Calculated properties

| compound | symmetry | case | method | remark | ²⁷Al nuclear quadrupole coupling constant (NQCC) [MHz] | spin density integrated over the atom's Voronoi cell [electrons] |
|---|---|---|---|---|---|---|
| wurtzite AlN | P63mc | Sn_Al, charge 0, spin 1/2, about Cs symmetry, nucleus: Al with 4 N at 1.88 to 1.89 Å, 3.06 Å from the atom with the most spin, mean of 2 alike | r2SCAN on HSE06 geometries | this charge is never the stable one | -2.01 | 0.001 |